Simulation summary

crystal; space group; system; theory; remark; isotropic component of the ⁹¹Zr hyperfine tensor [MHz]
ordered Hf₀.₅Zr₀.₅O₂; Pc; Si replacing Hf adjacent to Si replacing Hf, polar orthorhombic phase, Hf and Zr in alternate (001) planes, charge -1, spin 1/2, about C1 symmetry, nucleus: Zr with 8 O at 2.15 to 2.62 Å, with the most spin; PBEsol on HSE06 geometries; "hardly checked against measurements for such a metal; this charge is never the stable one; much of the isotropic part may be the PAW potential's error; the isotropic part is numerically unsure by about 3 MHz; the orbital term is left out, and may be large; the isotropic part lacks core polarization"; 73.8